{"compound": "Au3In4P7", "space_group": "R3m", "method": "DFT-PBE", "density [g/cm3]": 6.215, "average nearest-neighbor distance [angstrom]": 2.484, "unit cell dimension a [angstrom]": 4.116, "c lattice constant [angstrom]": 69.21, "⟨dNN⟩ (Au site, 4-fold coordination) [angstrom]": 2.445}
{"compound": "SeTeW", "space_group": "P-6m2", "system": "+1.5% biaxial strain in the (0001) plane, other dimensions held", "method": "PBE+D3(BJ)", "average nearest-neighbor distance [angstrom]": 2.641, "smallest first-neighbour distance of selenium [angstrom]": 2.568, "longest Se–X distance (X = first-shell neighbor) [angstrom]": 2.568}
{"compound": "Cu2LiNaO4", "space_group": "P-1", "method": "DFT-PBE", "remark": "doubtful", "computed lowest direct bandgap [eV]": 0.714}
{"compound": "Fe2Co3Au3", "space_group": "Pmmm", "method": "DFT-PBEsol", "computed band-gap energy [eV]": 0.0}
{"compound": "Ge2SbGaTe5", "space_group": "P3m1", "system": "+2.4% uniaxial strain along [0001], other dimensions held", "method": "AM05", "near-Fermi-level density of states (DOS, window half-width ≈ 0.2 eV) [states/eV per atom]": 0.310}
{"compound": "GeHgSe2", "space_group": "Pmn2_1", "system": "+1.2% biaxial strain in the (001) plane", "method": "DFT-HSE06", "computed lowest direct bandgap [eV]": 1.063}
{"compound": "GaO6Sr2V", "space_group": "P4/mmm", "system": "on the lattice of ScSr2VO6", "method": "DFT-PBEsol", "near-Fermi-level density of states (DOS, window half-width ≈ 0.2 eV) [states/eV per atom]": 0.092}
{"compound": "Mo4SSe7", "space_group": "P3m1", "system": "-0.8% biaxial strain in the (0001) plane", "method": "GFN1-xTB (tight binding)", "remark": "doubtful: it relaxed to a cell whose proportions differ from the given one's by over 8%", "average volume per atom [Å3/atom]": 20}
{"compound": "Bi3SbTe6", "system": "2D slab, +1.2% uniaxial strain along a shortest lattice vector", "method": "HSE06@PBE", "ionization potential (IP) [eV]": 5.6}
{"compound": "Ba2HfO4", "space_group": "I4/mmm", "method": "MACE-MPA-0 (machine-learned potential)", "lowest optical-branch frequency at the BZ center (negative for an imaginary mode) [1/cm]": 77.14}
{"compound": "Ga2SeTe3Tl2", "space_group": "Fmm2", "system": "+2% biaxial strain in the (100) plane", "method": "PET-OMat-S (machine-learned potential)", "strain energy per atom [meV per atom]": 3.138, "avg. in-plane stress (+ = tension) [GPa]": 0.755}
{"compound": "B12PbSn", "space_group": "P4/mmm", "system": "at 3 GPa", "method": "HSE06@PBE", "computed lowest direct bandgap [eV]": 1.379}
{"compound": "AlO3Y", "space_group": "R-3c", "method": "PBE0@PBE", "computed band-gap energy [eV]": 7.8}
{"compound": "In2AlBN4", "space_group": "Pm", "method": "DFT (LDA)", "remark": "doubtful: it includes the strain energy of another functional's geometry", "formation energy from the elements [eV per atom]": -0.6}
{"compound": "MoN2Nb", "space_group": "P-6m2", "system": "+1% biaxial strain in the (0001) plane", "method": "DFT-r2SCAN", "average volume per atom [Å3/atom]": 11}
{"compound": "O6PbRu2Sr", "space_group": "Amm2", "method": "revPBE", "formation energy from the elements [eV per atom]": -1.2}
{"compound": "rock salt FNa", "space_group": "Fm-3m", "method": "GW (G0W0 from PBE)", "computed band-gap energy [eV]": 10.4, "measured": "band gap = 11.9 eV"}
{"compound": "In2GaP3", "space_group": "I-4m2", "system": "-1% biaxial strain in the (110) plane", "method": "DFT-PBEsol", "electron effective mass m* [m0]": 0.07}
{"compound": "Si7C9", "space_group": "Pmm2", "system": "at 1.5 GPa", "method": "r2SCAN+rVV10", "average volume per atom [Å3/atom]": 13}
{"compound": "Na2In2S3", "space_group": "C2/m", "system": "-0.8% biaxial strain in the (010) plane", "method": "DFT-PBE", "computed band-gap energy [eV]": 1.4}
{"compound": "BaSrMn2O6", "space_group": "P-6m2", "system": "+2.4% uniaxial strain along [1-100], other dimensions held", "method": "DFT-PBE", "remark": "not the ground state; doubtful: the gap is so narrow that the bands may be inverted", "electron effective mass m* [m0]": 0.86}
{"compound": "NbS8Sn3", "space_group": "R-3m", "method": "DFT-PBE", "Voigt–Reuss–Hill shear modulus [GPa]": 19.88, "E_Hill [GPa]": 50.22, "elastic constant C11 [GPa]": 57.26, "elastic constant C12 [GPa]": 23.02, "elastic constant C13 [GPa]": 18.48, "elastic constant C33 [GPa]": 87.43}
{"compound": "In2ScLaO6", "space_group": "P-6m2", "method": "DFT-HSE06", "computed lowest direct bandgap [eV]": 3.012}
{"compound": "InSbSe2Te", "space_group": "R3m", "method": "r2SCAN+D3(BJ)", "average volume per atom [Å3/atom]": 28}
{"compound": "CrN3W2", "space_group": "P-6m2", "system": "on the lattice of W2MoN3", "method": "DFT-PBE", "basal-plane ρλ [10⁻¹⁶ Ω m²]": 14.56, "out-of-plane (c-axis) ρλ product [10⁻¹⁶ Ω m²]": 24.87}
{"compound": "TiIrCoAl", "space_group": "Pmmm", "method": "DFT-PBEsol", "net magnetic moment μ [μ_B/atom]": 0.2}
{"compound": "FK2O3V", "space_group": "Pnma", "method": "PBE+U", "net magnetic moment μ [μ_B/atom]": 0.0}
{"compound": "GeSi3Ti2V2", "space_group": "Pm", "system": "+1.2% uniaxial strain along [100]", "method": "rSCAN", "near-Fermi-level density of states (DOS, window half-width ≈ 0.2 eV) [states/eV per atom]": 0.644}
{"compound": "Ni2V", "space_group": "I4/mmm", "system": "on the lattice of TaNi2", "method": "rSCAN", "near-Fermi-level density of states (DOS, window half-width ≈ 0.2 eV) [states/eV per atom]": 0.695, "mean magnitude of the group velocity on the Fermi surface [10⁵ m/s]": 2.520}
{"compound": "HfO8SiZr2", "space_group": "Amm2", "method": "DFT-r2SCAN", "formation energy from the elements [eV per atom]": -3.4}
{"compound": "BiLaO6Ti2", "space_group": "R32", "method": "DFT-PBEsol", "average volume per atom [Å3/atom]": 12}
{"compound": "Al2Cu3Pd3", "space_group": "R-3m", "system": "at 4 GPa", "method": "PET-OMAD-S (machine-learned potential)", "average volume per atom [Å3/atom]": 13}